Simulation summary

formula, symmetry, system, method, remark, result
amorphous SiO2 bearing 1.4 free OH groups per nm², -, "reaction Si* + H(Me2amd)(g) → Si(Me2amd)* + H* (on O) (Me2amd = N,N'-dimethylacetamidinate) at a top Si atom (originally bonded to 4 O), A = 1.45 nm² per surface cell", RPBE//r²SCAN+rVV10, "not checked against measurements; another Si also takes a fifth neighbour, which the equation doesn't show; one patch of a glass that a learned potential made; the site is in a strained three-membered ring; the surface is metastable, as it has a lower form", reaction energy of ligand uptake 0.01 eV
amorphous oxide with a metal composition of In:Ga:Zn = 3:2:1, -, "O atom (bonded to 3 In; 3.24 Å from the defect) at interstitial H (charge -1; as a hydroxyl; nearest metals Ga at 2.6 Å, Ga at 2.6 Å, In at 2.6 Å, Ga at 2.6 Å and In at 2.7 Å)", LAK on r²SCAN geometries, "such values missed their lab check; a learned potential made the glass; it may ionize in a larger cell; metals trap two of the electrons, and in HSE06 such forms are almost never as stable as charge +1", ¹⁷O QCC (C_Q) 3.91 MHz
Mo replacing Co at the coincident-site interface formed by Si-terminated CoSi2(111) and N-terminated WC-type TaN(0001), -, "area per solute 0.86 nm², supercell with 7:12 surface cells, rotation angle 10.9°, in-plane strains in TaN of -2.2% and -2.2%", RPBE, "the same calculation in r2SCAN missed its lab check; an idealized interface, with no sites tried inside the TaN; a lower structure may exist; the clean interface may be only metastable; the conductor would break within itself first; the fracture surfaces are metastable", "ΔW_sep per solute atom (Rice-Wang), solute on the TaN fracture surface, negative for embrittlement 0.52 eV"
V_O with added S near the a-SiO2/a-InGaZnO4 interface, -, "a-InGaZnO4 side of interface 1, d = 6.4 Å", HISS, one site in one model; the passivant doesn't stay bonded at the defect; includes a wider rearrangement of the stack; an unsure charge correction; the same calculation in HSE06 missed its lab check, +6/+4 trap level above the valence band edge of amorphous InGaZnO4 2.37 eV
a-InGaO (In:Ga = 1:5), -, "O atom (bonded to 3 Ga; 2.97 Å from the defect) at an O vacancy holding one H (charge -1; as H on metal; the missing O was bonded to 3 Ga; nearest metals Ga at 1.6 Å, Ga at 1.8 Å, Ga at 2.5 Å, Ga at 3.4 Å and Ga at 3.6 Å)", LAK on r²SCAN geometries, "such values missed their lab check; a learned potential made the glass; metals trap two of the electrons, and in HSE06 such forms are almost never as stable as charge +1", ¹⁷O QCC (C_Q) 4.53 MHz
reactant complex of the gas-phase reaction Hf(N(CH3)2)3Cp + HOSiH2OSiH2OH → Hf(OSiH2OSiH2OH)(N(CH3)2)2Cp + HN(CH3)2, -, singlet; path: direct proton transfer from the second OH; second reactant: a molecular model of a pair of neighbouring silanols; surface modeled: silica, ωB97X-D3(BJ), -, Hf–N separation for the bond that undergoes scission in the reaction 2.06 Å; Mayer bond order of the Hf–N bond broken in the reaction 1.06; H-O distance (shorter bond that the reaction breaks) 0.96 Å; H-O Mayer bond order (shorter bond that the reaction breaks) 0.94; H-O distance (longer bond that the reaction breaks) 0.97 Å; H-O Mayer bond order (longer bond that the reaction breaks) 0.89
gold interstitial in amorphous SiO2, -, "charge state 0, averaged over the lowest-energy site in each cell", DD-PBE0 on r²SCAN geometries, not checked against measurements; a learned potential made the glass, formation energy with μ_Au set to the energy of an isolated Au atom 0.08 eV
the reaction MoCp2Cl2* → Mo(cyclo[CCHCHCHCH])CpCl2* + H* on Mo(110) precovered with 24.0 B per nm², -, 1.75 nm² cell, harmonic transition-state theory on optB88-vdW//rev-vdW-DF2, "the same calculation in rev-vdW-DF2 missed its lab check on clean surfaces' barriers; the barrier may be too high, as the path starts above the reactants' lowest state; the search may have missed a lower arrangement of the layer; may be too fast, as any rise to the separated fragments isn't counted; further bonds break past the saddle", "decadic logarithm of the forward rate coefficient in s⁻¹ at 200 °C -1.6; decadic logarithm of the forward rate coefficient in s⁻¹ at 300 °C 1.0; decadic logarithm of the forward rate coefficient in s⁻¹ at 400 °C 2.8; log10 γ at 300 °C, γ = reaction probability per gas-surface collision -0.1"
H-terminated Si(100)-(2×1) with 3.4 H per nm² replaced by F, -, "one impact of a neutral 25 eV Ar atom, θi = 0°, b = 1.44 Å from F at +1.5 Å and 1.75 Å from Si at 0 Å relative to the top, T_slab = 0 K, depth positive below the host's top atom and negative above", r²SCAN molecular dynamics, "one trajectory, not a mean", distance from the impinging particle to its closest neighbor after 1.2 fs of simulation time 3.22 Å; distance from the impinging particle to its closest neighbor after 7.1 fs of simulation time 2.65 Å; distance from the impinging particle to its closest neighbor after 13 fs of simulation time 2.15 Å; distance from the impinging particle to its closest neighbor after 19 fs of simulation time 1.84 Å; distance from the impinging particle to its closest neighbor after 25.4 fs of simulation time 1.94 Å; distance from the impinging particle to its closest neighbor after 32.1 fs of simulation time 2.46 Å
bilayer of H-WSTe (Te-W-S from the bottom) on H-WSTe (S-W-Te from the bottom) sliding from AbA BcB to AbA CaC stacking, -, "stacking notation starts at the bottom, capitals mark anions", optB86b-vdW, not checked against measurements; sensitive to the choice of valence shells, "shear DW energy (FK model) 0.887 eV/nm; FK-model line energy of a tensile stacking boundary 1.376 eV/nm; domain wall (DW) width (tensile type, Frenkel-Kontorova estimate) 6.84 nm"
"cleavage of the SiF2-Si back bond (the Si-Si bond) by aqueous F⁻ and NH4⁺ on an edge of a ten-atom Si cluster capped with H, representing a Si(100) face", -, "3 additional explicit water molecules, 1 M preassociated etchant, associative pathway", ωB97M-V/SMD//B3LYP-D4, this method missed its lab check, electronic energy of the fourth saddle point (hydrogen transfer) measured from the separated-reactant limit -24.6 kJ mol⁻¹; ΔE_elec of the product complex vs. separated reactants -178.5 kJ mol⁻¹
PH2(ads) → PH(ads) + H(ads) on RuAl(110) with mixed Al/Ru termination, -, -, RPBE//rev-vdW-DF2, not checked against measurements, reaction energy with each species adsorbed separately -0.23 eV
"single Ni adatom on bare CoSi2(111), ending in a Si-Co-Si trilayer", -, -, rev-vdW-DF2, the same calculation in r2SCAN+rVV10 missed its lab check on metal adatoms; the program warned about an electronic state, adsorption energy relative to the free atom (negative = bound) -5.643 eV
HfSiO4, I41/amd, "Al on Si's site next to Ti on Hf's site, charge 0, spin 1/2, about Cs symmetry, nucleus: Hf with 8 O at 2.10 to 2.41 Å, 2.41 Å from the atom with the most spin", PBEsol on HSE06 geometries, the isotropic part lacks core polarization, A_iso(¹⁷⁷Hf) -6.96 MHz; ¹⁷⁷Hf anisotropic hyperfine parameter b (A∥ = a + 2b) -0.32 MHz
a single Zr adatom at an A step (with a square microfacet) of Re(0001), -, -, transition-state theory on RPBE with r²SCAN+rVV10's prefactor, the same calculation in r2SCAN+rVV10 missed its lab check on barriers, hop frequency per pathway for crossing the descending step at 25 °C 4.0 s⁻¹; hop frequency per pathway for crossing the descending step at 100 °C 920 s⁻¹; hop frequency per pathway for crossing the descending step at 250 °C 450000 s⁻¹; hop frequency per pathway for crossing the descending step at 400 °C 1.4e+07 s⁻¹
amorphous oxide with a metal composition of In:Ga:Zn = 3:1:1, -, "O atom (bonded to 1 In and 2 Ga; 3.33 Å from the defect) at an O vacancy holding one H (charge -1; as H on metal; the missing O was bonded to 3 In and 1 Ga; nearest metals Ga at 1.6 Å, In at 1.8 Å, In at 2.3 Å, In at 2.7 Å and In at 3.4 Å)", LAK on r²SCAN geometries, "such values missed their lab check; a learned potential made the glass; metals trap two of the electrons, and in HSE06 such forms are almost never as stable as charge +1", ¹⁷O QCC (C_Q) 5.08 MHz
a-InZnO (In:Zn = 5:1), -, "In atom (bonded to 6 O; 3.90 Å from the defect) at interstitial H (charge -1; as H on metal; nearest metals In at 1.8 Å, In at 1.9 Å, Zn at 2.2 Å, Zn at 3.5 Å and In at 3.5 Å)", LAK on r²SCAN geometries, "such values missed their lab check, which had only other elements; a learned potential made the glass; usually not the lowest form at this charge", ¹¹⁵In quadrupolar coupling constant C_Q 304 MHz
clean TiN(100), -, "C atom (in CH3; bonded to 3 H, and to Ti of the surface; one of 2 alike) of the adsorbed product of the step AlMe2* → AlMe* + Me* (earlier: AlMe3 monomer dissociates at its bond to Me), surface concentration Γ = 0.86 nm⁻²", RPBE ΔSCF on r²SCAN+rVV10 geometries, not checked against measurements; the program warned about the relaxation's electronic state; the product may have lower forms, ΔBE(C 1s) vs. C bonded to 3 H and Al in AlMe3(g) (adsorbate-free surface work function added) -3.94 eV
transition state on the gas-phase abstraction pathway from RhH(CO)4 + Cl to Rh(CO)4 + HCl, -, on the S = 1/2 spin surface, ωB97X-D3(BJ), -, interatomic distance R(Rh-H) of the cleaving bond 1.61 Å; Mayer bond order for the Rh-H bond being cleaved 0.62; incipient Cl–H bond distance 1.84 Å; Mayer bond order of the incipient Cl···H bond 0.24
"(Li, Hf) co-doped layered hexagonal AlN with 8.33% Li and 16.7% Hf on the cation sites, layers held flat", -, "relaxed lattice parameters and positions (zero stress), one Al36Hf8Li4N48 SQS, no configurational averaging", LDA, not checked against measurements, unit-cell dimension a 3.374 Å; cell parameter c 4.182 Å
hydroxylated (-111) surface of monoclinic HfO2 with 2.3 terminal and 2.3 bridging OH groups per nm², -, "surface O atom (bonded to 3 Hf, and to Mo of the adsorbate; 1.1 Å below the adsorbate-free surface's top heavy atom) beside the adsorbed product of the step O-MoCl4* + H2O → O-MoCl3(OH)* + HCl (earlier: MoCl5 binds at O-H and loses Cl as HCl), surface concentration Γ = 0.76 nm⁻²", r²SCAN ΔSCF on r²SCAN+rVV10 geometries, "its lab check passed, but had no case like this; the product may have lower forms", "EB(O 1s) (adsorbate-free surface E_vac = 0, calibrated to one experimental line) 535.79 eV; EB(O 1s) − EB(substrate O 1s) 0.58 eV; initial-state term of ΔEB(O 1s) relative to the substrate line 0.73 eV; screening component of the substrate-referenced oxygen 1s binding-energy shift -0.15 eV"
an extra Ru atom in amorphous Sc2O3, -, "charge +2, mean over cells", PBEsol on r²SCAN geometries, "not checked against measurements; a learned potential made the glass; a lower path may be missing; the glass settles at the lowest site, which raises the barrier", Em for migration 10 Å away from the lowest-energy site 2.95 eV
a single Sn adatom on Rh(100), -, -, RPBE, the same calculation in r2SCAN+rVV10 missed its lab check on barriers, activation energy for adatom hopping along the easiest direction 0.625 eV
Sn at the coincidence interface of Mo(110) with Ru(0001), -, "one solute atom per 1.05 nm², matched at 15:16 surface cells, rotated by 24.7°, Ru strained by 3% and 0.9%", PBEsol, "the same calculation in r2SCAN missed its lab check; an idealized interface, with no sites tried inside the Ru", "ΔW_sep per solute atom (Rice-Wang), solute on the Ru fracture surface, negative for embrittlement -1.39 eV"
amorphous In-Ga-Zn oxide (In:Ga:Zn = 1:2:1), -, "In atom (neighbours O at 2.05, 2.07, 2.07 and 2.14 Å; nearest metal Zn at 3.00 Å; 3.61 Å from the defect) at an O vacancy holding one H (charge 0; as H on metal; the missing O was bonded to 1 In and 2 Ga; nearest metals Ga at 1.8 Å, Ga at 2.3 Å, Ga at 3.1 Å, In at 3.4 Å and Ga at 3.5 Å)", HSE06 on r²SCAN geometries, a learned potential made the glass; this form is never the stable one in HSE06, s-like net spin within the atom's PAW radius 0.001 electrons; np↑ − np↓ within the atomic PAW sphere 0.000 electrons; atomic d spin population ρd within the PAW radius 0.000 electrons
amorphous oxide with a metal composition of In:Ga:Zn = 2:1:3, -, "O atom (bonded to 4 Zn; 3.78 Å from the defect) at an O vacancy holding two H (charge +2; as one H on metal and a hydroxyl; the missing O was bonded to 2 In and 2 Zn; nearest metals In at 2.1 Å, In at 2.2 Å, Zn at 2.6 Å, Zn at 3.1 Å and Zn at 3.2 Å)", r2SCAN, "not checked against measurements; a learned potential made the glass; without the cell's charged background, about 0.2 eV higher per unit of positive charge; with the core hole its sign may differ", initial-state contribution to the O 1s binding energy shift from the average over O atoms in the defect-free film 0.32 eV; initial-state O 1s core-level binding energy shift relative to the same atom in the defect-free structure 0.02 eV
product complex of the gas-phase silylation TaH3Cp2 + SiH4 → TaH3(SiH3)Cp + CpH, -, total electron spin 0, ωB97X-D3(BJ), -, "entropy with respect to the infinitely separated reactants (298 K, 1 bar) -150.9 J/(mol K); additional inter-reactant C–Si bond distance 2.78 Å; C-Si Mayer bond order (extra bond between the reactants) 0.15; H···Si separation in the shorter of the additional bonds joining the reactants 1.69 Å; bond order (Mayer) of the shorter extra hydrogen–silicon bond joining the two reactants 0.45; H···Si separation in the longer of the additional bonds joining the reactants 1.73 Å"
3C-carborundum, "F-43m, #216", "Au_Si center, 3C polytype, charge 0, spin 3/2, about Td symmetry, nucleus: Si with 4 C at 1.89 Å, 5.34 Å from the atom with the most spin, mean of 12 alike", r²SCAN on HSE06 geometries, the isotropic part lacks core polarization, ²⁹Si a_iso 0.48 MHz; anisotropic part b of the silicon-29 hyperfine interaction (where A∥ = a + 2b) -0.04 MHz
gaseous Sn(tBu), -, name: (tert-butyl)tin, G0W0@ωB97X-D3(BJ)//ωB97X-D3(BJ), not checked against measurements, "vertical ionization energy from occupied level 1 (counted from the HOMO, degenerate levels as one) 6.6 eV; vertical ionization energy from occupied level 2 (counted from the HOMO, degenerate levels as one) 8.0 eV; vertical ionization energy from occupied level 3 (counted from the HOMO, degenerate levels as one) 8.2 eV; vertical ionization energy from occupied level 4 (counted from the HOMO, degenerate levels as one) 11.8 eV; vertical ionization energy from occupied level 5 (counted from the HOMO, degenerate levels as one) 12.5 eV; vertical ionization energy from occupied level 6 (counted from the HOMO, degenerate levels as one) 13.2 eV"
amorphous oxide with a metal composition of In:Ga:Zn = 4:1:1, -, "O atom (bonded to 2 In and 2 Zn; 2.94 Å from the defect) at an O vacancy (charge +2; the missing O was bonded to 3 In and 2 Zn; nearest metals In at 2.3 Å, Zn at 2.5 Å, In at 2.5 Å, Zn at 2.5 Å and In at 2.6 Å)", r2SCAN, such values missed their lab check; a learned potential made the glass; includes a lasting rearrangement of the glass, ¹⁷O QCC (C_Q) -1.63 MHz; ηQ 0.66
monoclinic gallium sesquioxide, -, "Zn_Ga–Ge_Ga center, charge +1, spin 1/2, on the Ga site with 4 O at a mean 1.84 Å and the Ga site with 4 O at a mean 1.84 Å, about C1 symmetry, nucleus: Ga with 4 O at 1.83 to 1.87 Å, 3.27 Å from the atom with the most spin", r²SCAN on HSE06 geometries, the isotropic part lacks core polarization; in a test radical the isotropic part was over 25% off the all-electron value, "A_iso(⁶⁹Ga) -33.7 MHz; b(⁶⁹Ga) (axial hf term, A∥ = a + 2b) 0.70 MHz"
otherwise bare Ge(001)-2×1 with one P atom paired with the first atom in its dimer, -, "reaction Cl* + H* → HCl(g) (recombinative desorption) at neighbouring atoms of two dimers in one row (Ge-Cl and Ge-H), lateral cell area of 2.56 nm²", transition-state theory on RPBE//r²SCAN+rVV10, r2SCAN+rVV10 missed its lab check on barriers, log10 k (k in s⁻¹) at 300 °C -0.4; log10 k (k in s⁻¹) at 400 °C 1.7; log10 k (k in s⁻¹) at 500 °C 3.2